Simulation summary

compound, space group, system, method, remark, E_surf with the bulk solid and H2 molecules as reference states [J/m²]
alpha-Sn, Fd-3m, "(110) surface, 7.0 Å film, hydrogen-capped", rVV10, doubtful: it includes the strain energy of another functional's geometry, 0.641
Ge-I, -, "(111) surface, 16.4 Å film, hydrogen-capped", PET-OMat-S (machine-learned potential), -, 0.227
SnSi2Ge3, P3m1, "(11-20) surface, 4.1 Å film, hydrogen-capped", PBEsol, -, 0.231
Si-I, -, "(111) surface, 12.6 Å film, hydrogen-capped", PBEsol, -, 0.135
2H-SiC, P63mc, "(10-10) surface, 8.0 Å film, hydrogen-capped", PET-MAD-S 1.6 (machine-learned potential), -, 0.088
Sn2SiGe3, P3m1, "(11-20) surface, 4.2 Å film, hydrogen-capped", PBEsol, -, 0.329
GeSi4, C2/m, "(100) surface, 11.3 Å film, hydrogen-capped", rSCAN, doubtful: it includes the strain energy of another functional's geometry, 0.236
SnSiGe2, I-42d, "(110) surface, 6.3 Å film, hydrogen-capped", LDA, doubtful: it includes the strain energy of another functional's geometry, 0.185
SnGe, F-43m, "(110) surface, 4.3 Å film, hydrogen-capped", PBEsol, -, 0.381
GeSi2, P3m1, "(11-20) surface, 7.8 Å film, hydrogen-capped", PBEsol, -, 0.223
SnGe4Si, P3m1, "(11-20) surface, 6.2 Å film, hydrogen-capped", PET-OMat-S+D3(BJ) (machine-learned potential), -, 0.337
GeSi5, Imm2, "(100) surface, 5.8 Å film, hydrogen-capped", PET-OMAD-S (machine-learned potential), -, 0.166
Ge3Si, C2/m, "(110) surface, 7.6 Å film, hydrogen-capped", SevenNet-l3i5 (machine-learned potential), -, 0.445
SnGe3, R3m, "(11-20) surface, 8.3 Å film, hydrogen-capped", LDA, doubtful: it includes the strain energy of another functional's geometry, 0.198
zincblende SnC, -, "(110) surface, 5.4 Å film, hydrogen-capped", PBE, -, -0.243
Si2GeSn, R3m, "(11-20) surface, 4.1 Å film, hydrogen-capped", r2SCAN, doubtful: it includes the strain energy of another functional's geometry, 0.216
hexagonal diamond (C), -, "(10-11) surface, 4.8 Å film, hydrogen-capped", PBE, -, -0.947
GeSi3, Fmm2, "(100) surface, 9.7 Å film, hydrogen-capped", PBEsol, -, 0.245
SiGe, Pmma, "(100) surface, 5.9 Å film, hydrogen-capped", PET-OMAD-S (machine-learned potential), -, 0.218
Sn2GeSi, R3m, "(11-20) surface, 8.6 Å film, hydrogen-capped", PBE+D3, -, 0.443
SiGeC2, P-4m2, "(100) surface, 4.7 Å film, hydrogen-capped", PBEsol, -, -0.195
GeSi7, Cmm2, "(010) surface, 19.0 Å film, hydrogen-capped", LDA, doubtful: it includes the strain energy of another functional's geometry, 0.259
SiGe5, I-4m2, "(100) surface, 8.0 Å film, hydrogen-capped", MACE-MPA-0 (machine-learned potential), -, 0.280